Calculated properties

- B19 TiPt [Pmma], (100) surface, 4.6 Å film: WC N(E) within ~0.2 eV of EF 1.548 states/eV per atom
- AlInPSb(112̄0) [R3m], 6.4 Å film: HSE06@PBE IP 5.43 eV
- Cu₂NiPt [Cm]: EAM (force field) (remark: without LO-TO splitting) highest optical phonon frequency at Γ 285 1/cm
- Mo₂W₃ [C2/m]: PET-OMAD-S (machine-learned potential) mean atomic volume 15.6 Å3/atom
- In₃P₂As [P3m1], Zn-on-In substitution (next to 1 As and 3 P), 16.7% Zn: PBE+D3 calculated HOMO-LUMO energy gap ΔEHL 0.000 eV
- fcc Au(111), 11.8 Å film: DFT (PBE) E_vac − EF 5.22 eV; vs measured: work function 5.26 eV (fcc, single crystal, (111) face)
- Zr₃Te₂S [R32]: PET-MAD-S 1.6 (machine-learned potential) mean atomic volume 22.2 Å3/atom
- CuCaP [P6₃/mmc], Cd-on-Cu substitution, 25% Cd: RPBE N(E) within ~0.4 eV of EF 0.248 states/eV per atom
- GeSi5N8 [I-4], Ga substituting for Si (site 2 of 2), 1 in 10: r2SCAN meta-GGA (remark: doubtful: it includes the strain energy of another functional's geometry) substitution energy 3.28 eV
- Sc₂Ga₅InN₈ [P4̄2m], neutral Sc on the Ga site (site 2 of 2), 32-atom cell: HSE06 hybrid DFT calculated widest band gap in the vicinity of the Fermi level 3.286 eV, calculated HOMO-LUMO energy gap ΔEHL 3.286 eV
- SnPb₄Se₅(100) [I4/mmm], 8.5 Å film: DFT-LDA electron affinity χ 3.99 eV
- chalcopyrite SnZnSb₂(110), 8.9 Å film: HSE06 hybrid DFT electron affinity χ 4.28 eV